Calculated properties

Formula & Space group & Case & Theory & Remark & Result \\
\hline
NbMnP (210) & Pnma & - & DFT-r2SCAN & on (210), N next to Mn and Nb, H to Mn & dissociation barrier of adsorbed NH$_{3}$ (r2SCAN) 1.22 eV; r²SCAN barrier height E$_{b}$ for dissociative chemisorption of gaseous NH$_{3}$ 0.04 eV; r2SCAN saddle-point energy for NH$_{3}$ dissociation 0.042 eV \\
CaSn (100) & Cmcm & - & DFT-r2SCAN & on (100), next to Ca & dissociation barrier of adsorbed NH$_{3}$ (r2SCAN) 0.78 eV; r2SCAN saddle-point energy for NH$_{3}$ dissociation -0.14 eV; r2SCAN dissociative adsorption energy of NH$_{3}$ (adjacent fragments) -2.64 eV \\
LiGa (111) & Fd$\bar{3}$m & - & DFT-r2SCAN & on (111), N next to Li, H to Ga and Li & dissociation barrier of adsorbed NH$_{3}$ (r2SCAN) 1.23 eV; r²SCAN barrier height E$_{b}$ for dissociative chemisorption of gaseous NH$_{3}$ 0.60 eV; r2SCAN saddle-point energy for NH$_{3}$ dissociation 0.602 eV \\
LiSr$_{2}$Ge$_{2}$ (20$\bar{1}$) & C2/m & - & DFT-r2SCAN & on (20−1), N next to Sr, H to Ge and Sr & dissociation barrier of adsorbed NH$_{3}$ (r2SCAN) 0.70 eV; r2SCAN saddle-point energy for NH$_{3}$ dissociation -0.054 eV \\
Hf$_{4}$BN$_{2}$ (001) & C2/m & - & DFT-r2SCAN & on (001), next to Hf & dissociation barrier of adsorbed NH$_{3}$ (r2SCAN) 0.45 eV; r2SCAN saddle-point energy for NH$_{3}$ dissociation -0.692 eV; r2SCAN dissociative adsorption energy of NH$_{3}$ (adjacent fragments) -3.82 eV \\
Pr$_{3}$Cu$_{4}$Sn$_{4}$ (011) & Immm & - & DFT-r2SCAN & on (011), N next to Pr, H to Pr and Sn & dissociation barrier of adsorbed NH$_{3}$ (r2SCAN) 1.36 eV; r²SCAN barrier height E$_{b}$ for dissociative chemisorption of gaseous NH$_{3}$ 0.37 eV; r2SCAN dissociative adsorption energy of NH$_{3}$ (adjacent fragments) -0.60 eV; r2SCAN saddle-point energy for NH$_{3}$ dissociation 0.369 eV \\
Sc$_{5}$GeS$_{4}$ (001) & I4/m & - & DFT-r2SCAN & on (001), N next to Sc, H to Ge and Sc & dissociation barrier of adsorbed NH$_{3}$ (r2SCAN) 1.24 eV; r²SCAN barrier height E$_{b}$ for dissociative chemisorption of gaseous NH$_{3}$ 0.31 eV; r2SCAN dissociative adsorption energy of NH$_{3}$ (adjacent fragments) -0.09 eV; r2SCAN saddle-point energy for NH$_{3}$ dissociation 0.311 eV \\
CeZnSbO & P4/nmm & (102) surface & DFT-r2SCAN & on (102), N next to Ce, H to O & dissociation barrier of adsorbed NH$_{3}$ (r2SCAN) 1.01 eV; r²SCAN barrier height E$_{b}$ for dissociative chemisorption of gaseous NH$_{3}$ 0.23 eV; r2SCAN dissociative adsorption energy of NH$_{3}$ (adjacent fragments) 0.12 eV; r2SCAN saddle-point energy for NH$_{3}$ dissociation 0.234 eV \\
Hf$_{2}$GeAs$_{3}$ (001) & P$\bar{4}$m2 & - & DFT-r2SCAN & on (001), N next to Hf, H to As & dissociation barrier of adsorbed NH$_{3}$ (r2SCAN) 1.52 eV; r²SCAN barrier height E$_{b}$ for dissociative chemisorption of gaseous NH$_{3}$ 0.76 eV; r2SCAN dissociative adsorption energy of NH$_{3}$ (adjacent fragments) 0.39 eV; r2SCAN saddle-point energy for NH$_{3}$ dissociation 0.758 eV \\